Computed values

Formula	Symmetry	Case	Theory	Remark	Calculated E_g [eV]	observed
ordered Ti0.25Zr0.75O2	Pmmm, orthorhombic	-	PBE0	-	4.02	-
PbSnS2	P2_1/c, monoclinic	-	PBE	doubtful: the k-points may have missed a band edge, or a crossing of bands	0.91	PbSnS2 (Pnma): optical gap = 1.05 eV
ordered In0.5Ga0.5S0.75Se0.25	P3m1, trigonal	-	PBE+D3	-	0.79	-
RbLiCuBr4	I-4m2, tetragonal	-	r2SCAN	-	0.00	-
ordered W0.5Mo0.5O3	Cmcm, orthorhombic	ordered Cmcm structure with 100% unlike-atom pairs	PBE0@PBE	-	2.31	-
ordered InGa0.5Al0.5S3	P-6m2, hexagonal	P = 1 GPa	HSE06@PBE	-	1.37	-
GeSb2SeTe3	-	isolated sheet, biaxial strain ε_∥ = -1.5%	PBEsol	-	0.33	-
Sc2InN3	Immm, orthorhombic	-	LDA	-	1.02	-
ordered Ga0.5Al0.5Sb	Ima2, orthorhombic	-	HSE06@PBE	-	1.03	-
PtPdGe2	Pmc2_1, orthorhombic	-	r2SCAN	-	0.00	-
ordered Sn0.5Ge0.25Si0.25	P-4m2, tetragonal	+0.5% axial strain in the [110] direction	PBE0	-	1.21	-
LuScAl2O6	Fm-3m, cubic	-	PBEsol	-	1.79	-